Computed values

1. Rb2AgAs in Cmcm, (310) slab: r²SCAN+rVV10 (remark: perhaps lowered by a distortion) surface formation energy 0.53 J m-2
2. V2B in I4/mcm, (211) slab: DFT (r2SCAN) surface formation energy 3.46 J m-2
3. stannite Cu2ZnGeTe4, (112) slab: r²SCAN+rVV10 surface formation energy 0.52 J m-2
4. NbIBr2Cl in C2/m, (31-1) slab: r²SCAN+rVV10 surface formation energy 0.20 J m-2
5. TlICl4 in Fddd, (011) slab: DFT (r2SCAN) surface formation energy 0.05 J m-2
6. Sc3IrC4 in C2/m, (110) surface: DFT (r2SCAN) surface formation energy 1.60 J m-2
7. CaNi3 in R-3m, (0001) slab: DFT (r2SCAN) surface formation energy 1.22 J m-2
8. Li8PbO6 in R-3, (0001) slab: DFT (r2SCAN) surface formation energy 0.61 J m-2